Compound	Symmetry	System	Theory	Remark	Result
CW2	P-31m	migration of the Pd interstitial	r²SCAN	-	QTAIM charge of Pd in the ground-state configuration -0.40 e; magnetic moment of Pd in the lowest-energy state 0 μB; defect relaxation volume in the ground state 14.1 Å³; d_min(Pd-C) in the lowest-energy configuration 2.20 angstrom; d_min(Pd-W) in the lowest-energy configuration 2.52 angstrom
monoclinic HfO2	P21/c	S on O's site next to a vacancy of O, on the O site with 3 Hf neighbours at a mean 2.08 Å and the O site with 3 Hf neighbours at a mean 2.08 Å, net spin 1 μB at charge -1 and 0 μB at charge -2	HSE06	it has rearranged away from the named sites; one charge is never the lowest (negative U); the host also self-traps holes; such values missed their lab check	luminescence band width at 0 K for capture of a hole by the defect with charge -2 0.44 eV
CZr	Fm-3m	silicon impurity atoms dissolved, rich limits set by the pure elements or spontaneous vacancies, ignoring other compounds	RPBE on r²SCAN geometries	not checked against measurements	Q_int (equilibrium, Zr-rich, from the most stable site) 5.28 eV; Q_int (equilibrium, C-rich, from the most stable site) 4.40 eV
hydroxylated α-cristobalite SiO2(101) (single silanols, 4.9 OH/nm²)	-	band of the O-H stretch of weakly hydrogen-bonded OH bonded to Si (the higher in wavenumber of 2 such; 2 modes per cell) at the reacting site before the step Sn-O-H* + HfCl4 → Sn-O-HfCl3* + HCl (earlier: SnCl4 binds at O-H and loses Cl as HCl, then H2O replaces the grafted group's Cl with OH, releasing HCl (three times)), 1.6 nm² cell	rev-vdW-DF2	such values missed their lab check in r2SCAN+rVV10	intensity-weighted harmonic frequency ΣI_iω_i/ΣI_i 3623 1/cm
the reaction SiH3N(CH3)2* → SiH2N(CH3)2* + H* on Si-terminated CoSi2(111) precovered with 3.4 (EtCp) per nm²	-	1.49 nm² cell	optB88-vdW//rev-vdW-DF2	the same calculation in rev-vdW-DF2 missed its lab check on clean surfaces' barriers; the layer has a lower arrangement that the search missed; the barrier may be too high, as the path starts above the reactants' lowest state	forward barrier E_a,fwd, referenced to the adsorbed reactant 1.85 eV; apparent activation barrier, referenced to the gas-phase reactant 1.29 eV
zinc-blende AsGa	-	Co interstitial defect, charge +1, 2 unpaired electrons, no free-carrier scattering	PBEsol (partly with r²SCAN force constants) + T-matrix and Boltzmann transport	the same calculation in r2SCAN missed its lab check on dopants that give free carriers; the defect's scattering is probably a little low; leaves out scattering by the defect's spin or reorientation	κ_L at 300 K with 1 × 10¹⁷ defects/cm³ 35.9 W/(m·K); 300 K lattice thermal conductivity at a defect density of 1E18 cm-3 35.6 W/(m·K); κ_L at 300 K with 1 × 10¹⁹ defects/cm³ 33.3 W/(m·K); lattice heat conductivity for 1 × 10²⁰ defects per cubic centimetre at 300 K 24.1 W/(m·K); lattice thermal conductivity (LTC) with 1 × 10^21 defects/cm^3 at T = 300 K 11.8 W/(m·K)
gas-phase SiH2Cl2 activation by IrCl(CO)3 through oxidative addition to yield Ir(SiH2Cl)Cl2(CO)3	-	-	r²SCAN-D4//ωB97X-D3(BJ)	the same calculation in ωB97M-V missed its lab check on activation energies	enthalpic barrier at 298 K from infinitely separated reactants along the singlet reaction path 94.2 kJ/mol
amorphous InGaZnO4 with a surface OH density of 6.9 nm⁻²	-	band of the bend of OH bonded to two Zn (mixed with the bend of OH bonded to Ga; the higher in wavenumber of 2 such; one mode per cell) at the reacting site before the step O-H* + O-SiH2(NHtBu)* → (O)2SiH2* + tBuNH2 (earlier: SiH2(NHtBu)2 binds at O-H and loses NHtBu as tBuNH2), 1.2 nm² cell	r²SCAN+rVV10	such values missed their lab check in r2SCAN+rVV10; one small patch, and a learned potential made the glass	harmonic frequency 883 1/cm; vibrational wavenumber in the harmonic approximation with hydrogen exchanged for deuterium 655 1/cm
amorphous Al2O3/amorphous In3GaZn2O8 heterostructure	-	O atom (bonded to 1 H at 0.99 Å, 1 Al at 1.99 Å, 1 Zn at 2.07 Å and 1 In at 2.39 Å; bonded to the added H; 0.7 Å into the amorphous In3GaZn2O8 from the interface) at an In vacancy with added 2 H (charge +1; 1.5 Å into the amorphous In3GaZn2O8 from the interface) in a stack	PBEsol ΔSCF on HSE06 geometries	atoms' shifts narrowly missed their lab check; one small model of the interface; includes a wider rearrangement of the stack	O 1s CLS vs. the same atom with the defect absent 1.67 eV; initial-state part of the defect-induced O 1s BE shift (same atom, with vs. without the defect) 1.08 eV; final-state (screening) contribution to the O 1s binding energy shift relative to the same atom in the defect-free structure 0.59 eV
Pd grain-boundary diffusion in fcc Rh along the Σ5 (210)[001] symmetric tilt boundary	-	-	r²SCAN	this method missed its lab check	E_m(Pd_Rh–V_Rh) along [001] 1.30 eV; E_m(Pd_Rh–V_Rh) along [1-20] 1.41 eV; activation energy for migration of the Pd interstitial or interstitialcy along [001] 1.23 eV; activation energy for migration of the Pd interstitial or interstitialcy along [1-20] 1.61 eV
m-O2Zr	-	F-for-O substitution neighboring a F-for-O substitution, charge +1, spin 1/2, on the O site with 3 Zr at a mean 2.09 Å and the O site with 3 Zr at a mean 2.09 Å, about C1 symmetry, nucleus: Zr with 7 O at 2.07 to 2.30 Å, 3.33 Å from the atom with the most spin	PBEsol on HSE06 geometries	-	spin-up minus spin-down electron count in the atom's Voronoi cell 0.058 electrons
hydroxylated (111) surface of bixbyite-type Y2O3 with a bridging OH coverage of 3.1 nm⁻²	-	surface O atom (bonded to H and 3 Y; 0.6 Å below the adsorbate-free surface's top heavy atom) beside reacted HCOOH (split into CHO2 (on Y) and H (on O)), coverage 0.52 per nm²	r²SCAN on r²SCAN+rVV10 geometries	other products may be lower	O Bader charge (ground state) -1.40 e; q_Bader(O) with the core hole (hole charge included) -0.85 e
β-CSi	-	Ru-for-Si substitution, neutral	r²SCAN + T-matrix	not checked against measurements	lowest resonant phonon-scattering frequency, sharp or broad, from the scattering phase shifts 4.5 THz
Co	P63/mmc	(0001) cleavage through a layer of substitutional Ta on Co sites, 4.78 Ta per nm² or 1 per 4 primitive cells of the plane, neutral cell, cut between atomic planes 1.98 Å apart	r²SCAN on rescaled PBEsol geometries	the same calculation in PBEsol missed its lab check	E_seg per Ta atom (bulk → relaxed cleavage surface, negative values weaken cohesion) 0.05 eV; relative shift of the relaxed separation work from the pure-crystal value 0.8 %
Si2Zr	Cmcm	free-standing (010) slab, 3.22 nm thick,, 21 atomic layers, both faces Si-terminated and cut 2.14 Å above the next Zr layer, 300 K, current along [100]	r²SCAN	not checked against measurements	ballistic conductance per unit width 14.2 G₀/nm; ballistic conductance normalised to cross-sectional area 0.342 ×10¹⁵ S/m²; ballistic conductance per unit area normalised by its bulk value 1.03; conductivity relative to bulk at the same constant relaxation time 0.858
AlAs (F-43m) with 6.25% of the Al atoms replaced by Sn (1.4×10²¹ cm⁻³)	-	periodic array of neutral dopants, at the undoped r2SCAN lattice, no spin-orbit coupling	TASK on r²SCAN geometries	not checked against measurements; its carriers are neither clearly free nor bound	mean energy of the minority-spin Sn s level in the conduction band (above the valence band edge) 2.73 eV; bottom of the minority-spin Sn s level in the conduction band (above the valence band edge) 2.54 eV; top of the minority-spin Sn s level in the conduction band (above the valence band edge) 2.97 eV; filling of the minority-spin Sn s level in the conduction band 2 %; share on Sn of the minority-spin Sn s level in the conduction band 31 %
Ge(111) with a monolayer of H (one on each outermost Ge atom)	-	etch step (*Ge)GeH3 + HF(g) → *GeH + GeH3F(g) (HF breaking the last Ge-Ge back bond), 1.25 nm² cell	HSE06-D3(BJ)//r²SCAN+rVV10 with a CCSD(T) cluster correction	r2SCAN+rVV10 missed its lab check on barriers	intrinsic activation barrier (referenced to the adsorbed reactants) 2.12 eV; E(TS) − E(separated reactants) 1.98 eV; reverse barrier from the adsorbed products 1.98 eV
pristine Mo(110)	-	band of the umbrella of CH3 bonded to Al and Mo (one mode per cell) at the reacting site after the step AlHMe2 → AlMe2* + H*, 1.1 nm² cell	rev-vdW-DF2	such values missed their lab check in r2SCAN+rVV10; the product may have lower forms	harmonic frequency 1181 1/cm
ordered Hf0.5Zr0.5O2	P21	Br-for-O substitution, an ordered alloy, on the 2a site with 2 Zr + 1 Hf + 1 O neighbours at a mean 2.21 Å, in the growth that favours it most, with chemical potentials relative to the elements of -1.94 eV for Br and -5.3 eV for O	r²SCAN with HSE06 band edges	not converged with the cell's size; not checked against measurements	formation energy at the VBM for charge state +1 -0.26 eV; formation energy for E_F in the middle of the band gap 2.60 eV
amorphous In-Ga-Zn-O (In:Ga:Zn = 2:1:1)	-	defect-free	r²SCAN with semicore states	such values missed their lab check; a learned potential made the glass	mean size of the quadrupole coupling C_Q of ⁶⁷Zn, highest of 8 quenched samples 26.7 MHz; 1σ sample-to-sample spread in the mean absolute ⁶⁷Zn quadrupolar coupling constant C_Q across 8 quenched samples 2.2 MHz; average magnitude of the ⁷¹Ga quadrupole coupling constant C_Q, mean of 8 quenched samples 17.5 MHz; mean size of the quadrupole coupling C_Q of ⁷¹Ga, lowest of 8 quenched samples 15.2 MHz; gallium-71 mean absolute C_Q (max of 8 quenched samples) 19.1 MHz; 1σ quench-to-quench scatter of the mean absolute C_Q of ⁷¹Ga (8 quenched samples) 1.3 MHz
thermal ALD of Ni2Al3 on its own Al-terminated (10-11) face with [NiCl2(tmeda)] in the first half-cycle and Al(C2H5)3 in the second	-	doses: 10 Pa for 2 s then 100 Pa for 10 s, with 5 s purges, tmeda: tetramethylethylenediamine	a mean-field microkinetic model on optB88-vdW//rev-vdW-DF2 (worse than guessing on published processes)	this model missed its lab check; the precursor already loosens a ligand as it lands; the model has no sink for the precursor's carbon, so any that stays limits growth; saturation is unsure, as dense layers rebuild the surface; no growth of Ni2Al3, with solid C favoured; that may be false, as this functional puts deposition too far uphill; the co-reactant alone keeps depositing its own metal; a gap in growth may be false, as a full layer can jam in the model	net Al atom uptake per ALD cycle at 400 °C 0.014 atoms/nm²; net Ni atom uptake per ALD cycle at 400 °C 0.0093 atoms/nm²
wurtzite GaN	P63mc	Cd on Ga's site next to Mg on Ga's site, charge -1, spin 1/2, about Cs symmetry, nucleus: Ga with 4 N at 1.91 to 1.95 Å, 1.91 Å from the atom with the most spin, mean of 2 alike	HSE06	-	nuclear quadrupole coupling constant (NQCC) of gallium-69 8.40 MHz; electric field gradient asymmetry parameter 0.60; spin-up minus spin-down electron count in the atom's Voronoi cell -0.006 electrons; s contribution to the site's PAW-sphere spin magnetisation -0.005 electrons; integrated p spin density inside the atomic PAW sphere -0.011 electrons; d-projected spin magnetization within the atom's PAW sphere 0.008 electrons
cleavage of the Si-C bond in SiF3-CH2NH2 by aqueous HF, a cluster model for as-deposited and plasma-treated low-k dielectrics	-	3 further explicit waters, etchant at 1 mol/L, associative path	ωB97M-V/SMD//B3LYP-D4	this method missed its lab check	gas-phase electronic contribution to the activation free energy at 25 °C 167.8 kJ/mol; continuum solvation component of the Gibbs free energy barrier at 25 °C -46.1 kJ/mol; zero-point correction to the Gibbs free energy barrier at 25 °C -8.6 kJ/mol; thermal enthalpy contribution to the Gibbs free energy of activation at 25 °C -3.7 kJ/mol; ΔG‡ − ΔH‡ at 25 °C (entropic term, −TΔS‡) 8.4 kJ/mol
free-standing (10-10) film of 4 cation layers cut from hexagonal (P-3m1) La2O3	-	indexed on a 3.9 × 3.9 × 6.1 Å cell, 2×1 cell, with 2 H2O taken up on each face per 48 Å² cell	r²SCAN+rVV10	not checked against measurements	energy relative to bulk h-phase (P-3m1) and molecular H2O at 0 K 32.6 meV per cation
H-terminated InN(0001) apart from the reaction site	-	reaction OH* + H* → O* + H2(g) (elimination from an adsorbed fragment; the group's H leaves with the other site's H) at two neighbouring top atoms (In-OH and In-H), H on three top atoms in four, 1.30 nm² cell	rev-vdW-DF2//r²SCAN+rVV10	not checked against measurements; the surface rearranged as it relaxed	activation energy E_a 1.24 eV; reverse barrier from the adsorbed products 0.43 eV
Y-doped wurtzite AlN with Y on 8.33% of cation sites, filling adjacent (0001) planes one after another	-	stress-free, Al44Y4N48 cell, uniform polarization reversal through the layered hexagonal structure	PBEsol	-	c-axis spontaneous polarization, half the polarization change on switching 127.9 μC/cm²
gas-phase protolysis Mo((CH3)3CN)2Cl2 + HCOOH → Mo((CH3)3CN)2(HCOO)Cl + HCl	-	-	ωB97M-V//ωB97X-D3(BJ)	this method missed its lab check on activation energies; a lower saddle may exist	enthalpic barrier at 298 K from infinitely separated reactants along the singlet reaction path 20.7 kJ/mol
the reaction SiCl3OC(CH3)(CHC(CH3)(O))* → SiCl2OC(CH3)(CHC(CH3)(O))* + Cl* on Sc/Si-terminated ScSi(010) (axes c < a < b)	-	-	rev-vdW-DF2	it probably has a faster way to split	silicon-chlorine distance in the activated complex (bond being broken) 2.21 angstrom; modulus of the imaginary harmonic frequency of the transition structure on a rigid slab 133 1/cm; net Bader charge on the adsorbate in the activated complex -1.83 e; ZPE correction to E_a,fwd -0.04 eV
the gas-phase protolysis Rh(C2H4)2Cp + CH3CH2OH → Rh(CH3CH2O)(C2H4)2 + CpH	-	-	PBE0-D3(BJ)//ωB97X-D3(BJ)	the same calculation in ωB97M-V missed its lab check on transition metals' reaction enthalpies	enthalpy change of the reaction at 298 K 162.8 kJ/mol
zinc-blende SiGe	F-43m	Hg on Si's site, an ordered alloy, charge 0, spin 1, about C3v symmetry, nucleus: Ge with 4 Si at 2.40 to 2.41 Å, 3.83 Å from the atom with the most spin, mean of 6 alike	HSE06	the ground state is unsure	spin-up minus spin-down electron count in the atom's Voronoi cell 0.034 electrons; s contribution to the site's PAW-sphere spin magnetisation 0.002 electrons; integrated p spin density inside the atomic PAW sphere 0.020 electrons; d-projected spin magnetization within the atom's PAW sphere 0.001 electrons
CH2N* on Al-terminated D0₂₃ (tI16) ZrAl3(110)	-	-	RPBE//rev-vdW-DF2	the same calculation in rev-vdW-DF2 missed its lab check	formation energy relative to CH4(g), NH3(g) and H2(g) 1.20 eV
single indium atom on the (0001) face of zinc	-	-	transition-state theory on RPBE with r²SCAN+rVV10's prefactor	the same calculation in r2SCAN+rVV10 missed its lab check on barriers; only a scale, as the barrier is under 3 kT	adatom hop rate per path along the easy diffusion direction at 25 °C 4.6e+11 s⁻¹; adatom hop rate per path along the easy diffusion direction at 100 °C 5.1e+11 s⁻¹; adatom hop rate per path along the easy diffusion direction at 250 °C 5.7e+11 s⁻¹; adatom hop rate per path along the easy diffusion direction at 400 °C 6.1e+11 s⁻¹